Calculated properties

Task: estimate the GW (G0W0 from PBE) result for ZrTi₃O₈ (I4̄2m, no. 121).
Answer: calculated band gap 4.00 eV

Q: What does HSE06 give for the (112̄0) facet of V₂MnCoSb₂ (R3m, no. 160) (8.3 Å film) (remark: doubtful)?
A: The calculated band gap is 0.59 eV.

Q: What does HSE06@PBE give for an ultrathin sheet of YBi₃O₄Cl₄?
A: The calculated band gap is 4.02 eV.

Task: estimate the PBEsol result for the (110) facet of CaF2-type cobalt disilicide (11.4 Å film).
Answer: calculated band gap 0.00 eV

Q: What does BLYP give for the (111) surface of L12 ZrIr3 (Pm-3m) (13.8 Å film)?
A: The calculated band gap is 0.00 eV.

Q: What does B3LYP give for CsH2PO4 (P21/m)?
A: The calculated band gap is 7.10 eV.

Q: What does HSEsol give for Ga₂ScAlO₆ (R3, no. 146)?
A: The calculated band gap is 5.71 eV.

Q: What does HSE06 give for Pb₄TeSSe₂ (P4mm, no. 99)?
A: The calculated band gap is 0.62 eV.